Simulation summary

amorphous InGaZnO4 of low density (5.24 g/cm³), O atom (bonded to 1 In, 2 Ga and 1 Zn at 1.87 to 2.42 Å), defect-free, quenched sample 2 | DFT-r2SCAN (remark: such values missed their lab check; a learned potential made the glass) | ¹⁷O NMR quadrupolar coupling parameter C_Q 3.03 MHz | asymmetry parameter of the nuclear quadrupole interaction 0.83